crystal; space group; case; theory; remark; result
Pb2GeSSe5; P3m1; on the lattice of Sn2GeSSe5; rVV10; without LO-TO splitting; top optical phonon 254 cm-1
Be₇CdS₅Se₃; P3m1, no. 156; biaxially strained by +1% in the (0001) plane; PBEsol; -; static permittivity 8.1
Al₂CuSe₃I; Cm, no. 8; -; LDA; -; volume 24.1 Å³/atom
Mn2FePt9; P-3m1; -; r2SCAN; -; bulk modulus 235 GPa